Computed values

compound  symmetry  case  theory  magnetic moment per atom [μ_B/atom]
Cs2LiRuC6N6  Fm-3m  -  SCAN+rVV10  0.06
CoRu2Sb  Fm-3m  +1% biaxial strain in the (111) plane  r²SCAN+rVV10  0.60